With PBE+D3(BJ), we obtain for WVS3Se in P3m1 ([11-20] axis strained uniaxially by +2%) a volume of 17.9 Å³ per atom. Calculations on rock-salt zirconium nitride in Fm-3m (biaxially strained by +2% in the (001) plane) with PET-OMAD-S (machine-learned potential) yield a lowest optical phonon at the zone centre (negative if imaginary) of 445.5 cm⁻¹. Calculations on cadmium tin phosphide (CdSnP2) in P3m1 with DFT (PBEsol) yield a density of states within about 0.2 eV of the Fermi level of 0.165 states/eV per atom and a mean Fermi velocity of 2.969 10⁵ m/s. Calculations on HfZrTi2O8 in Pm (+2% uniaxial strain along [001], other dimensions held) with DFT (PBE) yield a mean distance to the nearest neighbour of 1.909 Å, a shortest distance from Hf to its first shell of neighbours of 1.945 Å and a longest distance from Hf to its first shell of neighbours of 2.169 Å.